DFT results

| formula | symmetry | case | functional | volume [Å3/atom] |
|---|---|---|---|---|
| Y₂Ir₂Cu intermetallic | #71 | -3% uniaxial strain along [010] | HSE | 19.4 |